First-principles data

aqueous-phase hydrolytic Si–Cl bond scission facilitated by NH3 in the Si(SiH3)3–Cl cluster representing a halogen-etched Si surface, with 3 extra explicit water molecules and 1 M etchant, via an associative route
functional: LC-ωPBE-D3(BJ)/SMD//B3LYP-D4
remark: this method missed its lab check; the change with temperature is unreliable; rough, as its top isn't a saddle
log10 of the Eyring rate constant per bond (s⁻¹) at 80 °C and 1 M etchant: 6.9

the aqueous cleavage of the Ge-H bond of GeH(GeH3)2-H (a cluster model of germanium) by F⁻, 2 further explicit waters, etchant at 1 mol/L, direct path with no adduct
functional: PBE0-D3(BJ)/SMD//B3LYP-D4
remark: this method missed its lab check; the change with temperature is unreliable; ωB97M-V's barriers for Ge and SiGe are far above those from measured etch rates
log10 of the Eyring rate constant per bond (s⁻¹) at 80 °C and 1 M etchant: -12.1